Relaxed structures from a DFT study of these cases:
- an O vacancy with added N near the interface of SiO2 on Si(001) (model 3)
- an O vacancy near the interface of SiO2 on Si(001) (model 3)

They can include metastable forms and reference structures, such as a clean host or a free molecule. Learned potentials proposed many of the starting structures, and made any amorphous part.

A periodic cell (H6NO68Si133, net moment 1 μB), relaxed in HSE06:
208
Lattice="10.8886 0 0 0 10.8886 0 0.5359 0.1607 30.0152" pbc="T T T"
O 2.833 8.187 0.196
O 8.331 2.711 0.285
Si 1.683 7.095 0.647
Si 1.301 1.271 0.733
Si 4.413 4.117 0.657
Si 3.946 9.312 0.666
Si 7.259 1.57 0.804
Si 7.474 7.378 0.804
Si 9.164 9.102 0.769
Si 9.452 3.767 0.874
Si 2.841 5.412 1.886
Si 2.833 0.023 2.002
Si 8.339 5.517 1.998
Si 0.105 8.203 1.995
Si 5.595 8.206 1.971
Si 5.681 2.772 2.079
Si 8.311 10.843 2.116
Si 0.058 2.598 2.202
Si 4.232 1.384 3.347
Si 1.501 4.078 3.339
Si 4.237 6.764 3.291
Si 6.99 4.165 3.419
Si 9.726 6.789 3.4
Si 1.462 9.561 3.375
Si 6.853 9.566 3.428
Si 9.637 1.259 3.543
Si 2.864 2.735 4.71
Si 0.174 5.427 4.749
Si 5.568 5.468 4.743
Si 2.861 8.149 4.655
Si 8.288 8.166 4.704
Si 5.539 0.04 4.777
Si 8.298 2.735 4.772
Si 0.15 10.841 4.837
Si 1.508 1.375 6.103
Si 6.919 1.392 6.119
Si 4.215 4.094 6.088
Si 9.686 4.074 6.106
Si 1.527 6.81 6.076
Si 6.937 6.824 6.094
Si 4.181 9.518 6.072
Si 9.633 9.492 6.124
Si 8.303 5.44 7.431
Si 0.133 8.139 7.44
Si 5.562 8.185 7.441
Si 2.842 10.882 7.445
Si 0.141 2.715 7.469
Si 5.565 2.746 7.46
Si 2.866 5.455 7.454
Si 8.287 10.897 7.456
Si 4.2 1.372 8.783
Si 9.651 1.36 8.827
Si 1.505 4.081 8.806
Si 6.945 4.094 8.808
Si 4.22 6.821 8.821
Si 9.668 6.783 8.793
Si 1.471 9.522 8.796
Si 6.91 9.55 8.808
Si 8.284 8.151 10.11
Si 5.543 10.93 10.15
Si 2.868 2.725 10.161
Si 8.285 2.73 10.184
Si 11.022 5.423 10.151
Si 5.594 5.454 10.164
Si 2.835 8.183 10.167
Si 11.013 10.874 10.167
Si 1.51 1.353 11.503
Si 6.872 1.398 11.536
Si 4.24 4.089 11.52
Si 9.668 4.088 11.532
Si 1.493 6.773 11.507
Si 6.956 6.814 11.517
Si 9.619 9.495 11.477
Si 4.181 9.588 11.508
Si 11.049 2.707 12.839
Si 10.95 8.09 12.814
Si 5.568 8.219 12.792
Si 8.21 10.84 12.79
Si 2.9 5.449 12.87
Si 8.311 5.452 12.9
Si 2.841 10.924 12.93
Si 5.553 2.775 12.967
Si 9.591 1.314 14.047
Si 1.42 9.439 14.11
Si 1.55 4.054 14.199
Si 4.267 6.892 14.179
Si 6.874 9.522 14.224
Si 6.955 4.161 14.319
Si 9.647 6.794 14.305
Si 4.189 1.412 14.355
Si 10.865 10.748 15.366
Si 8.365 2.677 15.498
Si 2.806 8.177 15.496
Si 11.091 5.394 15.55
Si 5.743 5.756 15.622
Si 8.232 8.184 15.612
Si 5.572 10.903 15.637
Si 3.023 2.97 15.729
O 1.035 0.858 16.117
Si 10.098 3.653 16.737
Si 4.194 4.625 16.833
Si 7.251 1.15 16.886
Si 1.775 6.562 16.857
Si 3.997 9.64 16.853
Si 9.373 9.748 16.865
Si 0.799 2.015 17.222
O 2.315 2.604 17.216
Si 6.88 7.128 17.223
O 2.993 5.606 17.388
O 8.328 10.905 17.393
H 3.089 10.575 17.57
O 4.989 4.001 18.106
H 9.694 4.043 18.099
O 6.72 1.989 18.179
O 1.046 7.203 18.161
O 9.969 8.985 18.187
Si 5.352 8.542 18.357
O 11.161 1.278 18.558
Si 6.282 3.394 18.844
O 7.531 4.437 18.848
O 9.531 6.432 18.897
Si 10.589 7.668 18.908
Si 7.96 6.002 19.069
O 5.974 9.805 19.224
O 4.706 7.532 19.485
Si 10.89 1.24 20.143
O 5.817 3.112 20.349
O 11.009 8.112 20.404
O 9.304 1.17 20.517
O 4.655 0.775 20.734
O 0.644 2.581 20.736
O 7.683 6.29 20.652
Si 5.635 10.383 20.704
O 0.666 10.754 20.7
O 3.238 2.941 21.01
Si 4.529 7.657 21.095
Si 4.703 2.323 21.207
Si 10.909 9.418 21.35
O 7.019 10.862 21.363
O 1.579 4.938 21.457
O 3.015 7.241 21.469
O 4.894 9.185 21.513
Si 8.575 0.224 21.624
Si 1.778 3.32 21.603
O 9.331 9.684 21.616
O 5.506 6.667 21.9
Si 6.993 6.078 22.107
Si 2.319 6.072 22.341
O 6.948 4.532 22.61
O 5.207 2.492 22.737
O 0.773 9.163 22.742
O 8.736 0.906 23.069
O 1.563 2.787 23.107
O 3.473 5.276 23.143
O 1.333 6.718 23.439
N 7.774 6.857 23.4
Si 6.185 3.469 23.58
H 1.991 3.226 23.846
Si 0.713 8.114 23.961
O 7.205 2.543 24.416
O 10.091 7.849 24.403
Si 8.093 1.195 24.511
O 5.319 4.308 24.658
Si 3.927 5.112 24.672
Si 8.664 7.25 24.795
O 7.195 10.802 24.97
O 1.509 8.716 25.21
O 2.741 4.218 25.333
O 4.091 6.55 25.366
O 9.322 1.463 25.523
O 8.811 5.837 25.585
O 8.002 8.39 25.75
O 5.473 8.811 25.761
Si 6.905 9.557 25.974
H 2.922 10.655 25.989
O 0.771 2.682 26.18
Si 4.572 7.646 26.454
Si 2.207 9.463 26.457
Si 2.041 3.568 26.634
Si 10.169 2.227 26.656
O 9.385 3.604 27.028
Si 9.002 5.181 27.051
O 3.273 8.387 27.076
O 3.133 2.627 27.354
O 5.314 4.146 27.446
O 1.096 9.926 27.545
O 6.926 10.189 27.469
O 1.629 4.772 27.615
O 5.419 6.824 27.573
O 5.372 1.446 27.784
O 10.194 6.017 27.785
O 10.36 1.158 27.864
O 7.619 5.351 27.855
Si 4.577 2.825 28.041
Si 6.04 5.436 28.131
Si 6.153 0.236 28.535
Si 0.603 5.509 28.613
Si 11.044 10.748 28.572
O 9.945 9.735 29.21
O 1.414 6.7 29.338
H 7.723 7.295 29.388
O 5.106 10.198 29.351
O 7.214 0.935 29.521
O 4.411 3.131 29.622
O 10.951 4.428 29.674
O 5.785 5.349 29.735
H 2.39 2.387 29.791
O 0.994 0.341 29.861

A periodic cell (H6NO68Si133, charge +1), relaxed in HSE06:
208
Lattice="10.8886 0 0 0 10.8886 0 0.5359 0.1607 30.0152" pbc="T T T"
O 2.833 8.186 0.209
O 8.343 2.701 0.296
Si 4.413 4.113 0.616
Si 1.679 7.09 0.61
Si 3.952 9.313 0.635
Si 1.296 1.256 0.689
Si 9.158 9.097 0.722
Si 7.261 1.562 0.769
Si 9.469 3.766 0.845
Si 7.473 7.365 0.763
Si 2.844 5.406 1.879
Si 2.832 0.023 1.988
Si 8.336 5.512 1.985
Si 0.098 8.204 1.982
Si 5.603 8.194 1.955
Si 5.678 2.768 2.066
Si 8.316 10.831 2.106
Si 0.079 2.59 2.186
Si 4.237 1.376 3.326
Si 1.505 4.075 3.322
Si 4.238 6.76 3.265
Si 1.465 9.557 3.347
Si 6.989 4.158 3.393
Si 9.726 6.785 3.38
Si 6.858 9.555 3.409
Si 9.642 1.259 3.511
Si 2.87 2.727 4.708
Si 0.177 5.421 4.743
Si 5.572 5.466 4.739
Si 2.866 8.144 4.654
Si 8.293 8.157 4.706
Si 5.544 0.033 4.77
Si 8.3 2.73 4.768
Si 0.153 10.832 4.831
Si 1.509 1.368 6.088
Si 6.923 1.383 6.105
Si 4.219 4.09 6.073
Si 9.689 4.071 6.093
Si 1.529 6.804 6.063
Si 6.938 6.819 6.086
Si 4.185 9.514 6.06
Si 9.637 9.488 6.114
Si 8.307 5.432 7.437
Si 0.143 8.132 7.446
Si 5.563 8.18 7.448
Si 2.847 10.874 7.45
Si 0.143 2.708 7.473
Si 5.573 2.739 7.464
Si 2.871 5.447 7.458
Si 8.29 10.89 7.463
Si 4.2 1.371 8.778
Si 9.651 1.357 8.825
Si 1.507 4.077 8.802
Si 6.946 4.091 8.806
Si 4.219 6.817 8.819
Si 9.668 6.78 8.79
Si 1.474 9.519 8.795
Si 6.91 9.547 8.807
Si 8.287 8.145 10.122
Si 2.874 2.721 10.173
Si 8.288 2.725 10.2
Si 5.596 5.45 10.176
Si 11.027 5.418 10.163
Si 2.838 8.177 10.182
Si 5.546 10.926 10.164
Si 11.016 10.868 10.178
Si 1.508 1.352 11.503
Si 6.865 1.404 11.543
Si 4.239 4.09 11.527
Si 9.666 4.09 11.539
Si 1.49 6.772 11.514
Si 6.955 6.813 11.523
Si 9.616 9.495 11.483
Si 4.178 9.587 11.514
Si 10.947 8.087 12.833
Si 5.568 8.214 12.812
Si 8.206 10.837 12.804
Si 11.053 2.702 12.858
Si 2.899 5.447 12.889
Si 8.312 5.451 12.921
Si 2.84 10.922 12.945
Si 5.553 2.779 12.99
Si 9.58 1.323 14.05
Si 1.415 9.444 14.118
Si 1.544 4.058 14.213
Si 4.26 6.891 14.194
Si 6.87 9.523 14.239
Si 6.949 4.171 14.34
Si 9.64 6.796 14.324
Si 4.181 1.415 14.365
Si 10.857 10.751 15.382
Si 8.369 2.681 15.518
Si 2.804 8.182 15.513
Si 11.085 5.39 15.575
Si 8.22 8.181 15.638
Si 5.566 10.903 15.649
Si 5.745 5.774 15.652
Si 3.023 2.974 15.754
O 1.022 0.887 16.093
Si 10.096 3.652 16.77
Si 7.243 1.154 16.899
Si 4.196 4.632 16.864
Si 1.766 6.569 16.878
Si 3.993 9.646 16.867
Si 9.369 9.748 16.892
O 2.312 2.6 17.224
Si 0.796 2.003 17.251
Si 6.88 7.131 17.262
O 2.985 5.609 17.387
O 8.32 10.907 17.388
H 3.068 10.592 17.545
O 4.992 4.008 18.121
H 9.681 4.05 18.122
O 6.71 2.006 18.163
O 1.036 7.216 18.162
O 9.969 8.983 18.194
Si 5.343 8.556 18.396
O 11.161 1.235 18.557
O 7.533 4.443 18.829
Si 6.287 3.402 18.871
O 9.528 6.429 18.876
Si 10.581 7.666 18.936
Si 7.963 5.998 19.133
O 5.951 9.837 19.222
O 4.691 7.539 19.486
Si 10.901 1.23 20.163
O 5.829 3.083 20.355
O 11.012 8.111 20.414
O 9.315 1.189 20.52
O 0.676 2.585 20.691
O 7.685 6.299 20.673
Si 5.627 10.391 20.731
O 0.672 10.746 20.722
O 4.633 0.772 20.762
O 3.255 2.961 21
Si 4.546 7.634 21.12
Si 4.707 2.324 21.234
O 7.014 10.908 21.341
O 1.583 4.949 21.437
Si 10.889 9.413 21.374
O 3.013 7.252 21.466
O 4.912 9.171 21.515
Si 8.571 0.235 21.621
Si 1.79 3.335 21.585
O 9.311 9.693 21.565
O 5.495 6.609 21.873
Si 7.041 6.161 22.21
Si 2.318 6.08 22.337
O 6.955 4.547 22.587
O 5.213 2.505 22.754
O 0.709 9.149 22.779
O 8.747 0.897 23.071
O 1.559 2.787 23.081
O 3.466 5.269 23.136
N 7.746 7.076 23.348
O 1.336 6.715 23.438
Si 6.217 3.504 23.562
H 1.998 3.217 23.819
Si 0.682 8.085 23.994
O 7.213 2.548 24.41
Si 8.087 1.197 24.505
O 10.119 7.779 24.53
O 5.334 4.315 24.66
Si 3.944 5.112 24.653
Si 8.597 7.241 24.717
O 7.2 10.804 24.978
O 1.543 8.717 25.198
O 2.761 4.21 25.326
O 4.082 6.544 25.373
O 9.314 1.463 25.532
O 8.759 5.826 25.586
O 8.017 8.366 25.803
O 5.471 8.822 25.758
Si 6.93 9.528 25.948
H 2.938 10.665 26
O 0.771 2.681 26.165
Si 4.58 7.651 26.434
Si 2.229 9.459 26.439
Si 10.165 2.24 26.64
Si 2.04 3.567 26.604
Si 8.986 5.193 27.022
O 9.401 3.612 27.055
O 3.289 8.391 27.089
O 3.117 2.626 27.362
O 5.308 4.148 27.453
O 6.929 10.176 27.462
O 1.628 4.767 27.603
O 5.423 6.83 27.573
O 1.121 9.922 27.551
O 5.371 1.45 27.781
O 10.173 6.022 27.802
O 10.376 1.173 27.868
O 7.628 5.329 27.901
Si 4.568 2.825 28.017
Si 6.046 5.443 28.107
Si 6.157 0.229 28.493
Si 11.048 10.748 28.535
Si 0.595 5.509 28.575
O 9.94 9.735 29.185
O 1.413 6.698 29.322
O 5.109 10.211 29.349
H 7.716 7.274 29.355
O 7.211 0.925 29.511
O 4.403 3.117 29.617
H 2.386 2.366 29.744
O 10.982 4.442 29.686
O 5.772 5.36 29.729
O 0.967 0.315 29.876
